Simulation summary

crystal & symmetry & system & functional & remark & result \\
\hline
HgGeSe & Pmn2$_{1}$, No. 31 & - & DFT (PBEsol) & - & lattice constant a 3.748 Å; lattice constant b 7.103 Å; lattice constant c 5.574 Å; density 7.883 g/cm³; mean distance to the nearest neighbour 2.719 Å; shortest distance between two atoms 2.589 Å \\
BaIrGa$_{2}$ (11$\bar{2}$0) surface & R$\bar{3}$m, No. 166 & 12.8 Å thick film & hybrid DFT (HSE06) & doubtful: it includes the strain energy of another functional's geometry & surface energy 0.95 J/m² \\
FeIr$_{2}$Ni$_{8}$ (110) surface & C2/m, No. 12 & 10.3 Å thick film & hybrid DFT (HSE06) & doubtful & work function 4.43 eV \\
MnCo$_{4}$ (110) surface & I4/m, No. 87 & 7.7 Å thick film & PBEsol+DMFT & - & largest lasting moment of a d shell in the paramagnet 3.451 μB; largest instantaneous moment of a d shell 3.634 μB \\
BaCu & R$\bar{3}$m, No. 166 & neutral oxygen interstitial, 28-atom host supercell & DFT (PBEsol) & doubtful: the average over energy may be far from the value at the Fermi level itself, and can even change the other way & density of states within about 0.4 eV of the Fermi level 0.708 states/eV per atom \\
tetragonal SrSnO3 & I4/mcm & - & rSCAN & - & formation energy -2.55 eV per atom \\
In$_{2}$AlPSb$_{2}$ (100) surface & I$\bar{4}$m2, No. 119 & 8.8 Å thick film & DFT (r2SCAN) & - & electron affinity 3.85 eV \\
Ti$_{3}$RuPd$_{4}$ & P4/mmm, No. 123 & neutral titanium vacancy (14-fold site), 32-atom host supercell & DFT (PBEsol) & - & density of states within about 0.4 eV of the Fermi level 0.602 states/eV per atom \\